DFT results

BBB_ads → B2_ads + B_ads on silicon-terminated TaSi2(10-12) was studied in harmonic transition-state theory on rev-vdW-DF2 (remark: this method missed its lab check on barriers; the saddle has no imaginary mode on a rigid slab), where its log10 of the site-normalized backward rate constant in s⁻¹ at unit coverages, 300 °C equals 9.0.
gaseous Ti(SMe)4 was studied in PBE0-D3(BJ), where its shortest Ti–S bond distance between the central atom and a ligand equals 2.263 Å, its longest Ti–S distance from central atom to ligand equals 2.283 Å, its intrinsic atomic orbital (IAO) charge of the central Ti atom equals 0.99 e and its QTAIM charge on the central Ti equals 1.83 e.
Within rev-vdW-DF2, an ordered monolayer of the aminosilane C16H21NSi (O-H* + R-SiMe2(NMe2) → O-SiMe2R* + HNMe2, R = biphenyl-4-yl) on α-quartz SiO2(0001) with 9.7 geminal silanols per nm² (1.95 molecules per nm², 2 per cell) (remark: this kind of calculation missed its lab check; such changes were mostly too negative) is found to have a surface-dipole contribution to the work function change on coating (vacuum-level step, no band bending) of -0.79 eV.
the first TS on the Si–O cleavage pathway for water attack on the SiO2 model cluster Si(OSiH3)2Cl-OSiH3 in aqueous solution (3 further explicit waters, in pure water, associative path; at this point: Si-O forms) was studied in B3LYP-D4/C-PCM, where its Si(central)–O(leaving) bond length equals 1.629 Å, its imag. freq. (abs. value) equals 134 cm-1, its bond-forming Si–O distance equals 2.331 Å and its angle θ between the incipient bond and the bond to the leaving group (LG) equals 81 deg.
Within DD-RSH-CAM, interstitial chlorine (Cl_i) in Si is found to have a d_min(Cl–Si), q = +1 of 2.10 Å.
Within a collision-limit estimate on CCSD(T)//PBE0-D3(BJ), the gas-phase reaction NiF → Ni + F (remark: not checked against measurements; a ground state's spin is unsure; a large T1 diagnostic; the program warned about an electronic state) is found to have a log10 of an upper bound on the high-pressure rate constant in s⁻¹ at 200 °C of -27.8, a log10 of an upper bound on the high-pressure rate constant in s⁻¹ at 300 °C of -20.3 and a log10 of an upper bound on the high-pressure rate constant in s⁻¹ at 400 °C of -15.0.
Within PBEsol, calcium interstitial migration in 3C-SiC (path: the lowest for long-range travel, charge +2) (remark: a rival form or path lies close; not checked against measurements) is found to have a lowest principal value of the elastic dipole difference, saddle point minus orientation-averaged ground state (positive = expansive) of -10.3 eV, an intermediate principal value of the saddle-point elastic dipole tensor relative to the orientation-averaged ground state (positive = expansive) of -3.7 eV and a highest principal value of the activation elastic dipole tensor (saddle point minus orientation-averaged ground state, positive for expansion) of 17.2 eV.
Within r2SCAN, F-43m 3C-SiC with Bi impurities filling 3.12% of the C sites (N_Bi = 1.5×10²¹ cm⁻³) (non-SOC calculation, ordered array of neutral impurities, host at its undoped r2SCAN lattice constants) (remark: not checked against measurements) is found to have a ΔE_C on doping, lowest sublevel of the split edge of -0.648 eV, a Bloch spectral weight of the lowest-lying level of the split CB edge of 31 %, a change in energy on doping of the second-lowest level arising from the conduction band edge splitting of 0.121 eV and a spectral weight of the first excited sublevel of the split conduction band minimum (CBM) of 65 %.
Nickel replacing hafnium (Ni_Hf) in monoclinic HfO2 [P21/c] (net magnetization 1 μB (q = -1), 2 μB (q = -2)) was studied in HSE06 (remark: the spin is unsure; the host also self-traps holes; from an extrapolated curve; such barriers missed their lab check, and real ones can be far lower), where its height of the crossing point above the initial-state minimum in the configuration coordinate diagram, hole capture at q = -2 equals 0.05 eV.
Within r2SCAN+rVV10, NH3 adsorbed on a full inhibitor layer of bis(dimethylamino)dimethylsilane (bound by SiMe2(NMe2)2 → SiC4H12N* + C2H6N*; 1.3 per nm²) on clean W(110) (simulation cell cross-section 1.48 nm²) (remark: this method missed its lab check on layers' densities and losses) is found to have an E_ads of the molecule (negative = bound) of -0.53 eV.
Within HSE06, H_i near the SiO2/Si(001) interface in model 2 (1.9 Å into Si from interface 2, 2 Si bonds at q = +1, 1 Si bonds at q = -1) (remark: one site in one model; this method missed its lab check) is found to have an isotropic Si-29 hyperfine coupling constant of the atom with the largest spin density, charge state 0 of -223.7 MHz.
An ordered monolayer of the thiol C11H24OS (R-SH → RS* + ½ H2, R = 11-hydroxyundecyl) on clean Cu(111) (coverage 3.64 molecules nm⁻², 1 per surface cell) was studied in r2SCAN+rVV10 on rev-vdW-DF2 geometries (remark: this kind of calculation missed its lab check; without the metal adatoms that real thiolates bind; such changes were mostly too negative), where its ΔWF upon coating equals -1.23 eV.
Slip by 1/6[-1-12] on (111) in ZrC [Fm-3m] was studied in r2SCAN (remark: not checked against measurements; this path leads to another fault), where its γ_usf, relaxed parallel as well as perpendicular to the slip plane equals 2723 mJ/m² and its normalized displacement at the GSFE curve maximum, with sideways relaxation also allowed equals 0.92.
Within LAK on r2SCAN geometries, an O atom (bonded to 4 In; 3.02 Å from the defect) at an O vacancy holding two H (charge +2; as one H on metal and a hydroxyl; the missing O was bonded to 4 In; nearest metals In at 2.1 Å, In at 2.2 Å, In at 2.3 Å, In at 2.7 Å and In at 3.6 Å) in amorphous oxide with a metal composition of In:Ga:Zn = 4:1:1 (remark: such values missed their lab check; a learned potential made the glass; includes a lasting rearrangement of the glass) is found to have a nuclear quadrupole coupling constant C_Q of ¹⁷O of 1.06 MHz.
Within r2SCAN ΔSCF, a Ga atom (neighbours O at 1.87, 2.01, 2.04 and 2.05 Å; H at 1.52 Å; nearest metal Ga at 3.10 Å; 1.52 Å from the defect) at an O vacancy holding two H (charge 0; as two H on metals; the missing O was bonded to 3 Ga; nearest metals Ga at 1.8 Å, Ga at 1.8 Å, Ga at 2.5 Å, Ga at 3.1 Å and Ga at 3.5 Å) in amorphous-phase Ga2O3 (remark: not checked against measurements; a learned potential made the glass) is found to have a Ga 2p core-level binding energy shift relative to the Ga average in the defect-free film of -0.40 eV.
Within HISS + transition-state theory with r2SCAN prefactors, oxygen vacancy in amorphous In–Ga–Zn–O (In:Ga:Zn = 1:4:1) (S8 (174-atom structural model)) (remark: a learned potential made the glass; not checked against measurements) is found to have an effective activation energy of defect diffusion, charge state +2, 100 to 400 °C of 1.65 eV and a lg(D_0 / cm² s⁻¹), charge state +2, Arrhenius fit over 100–400 °C of -0.8.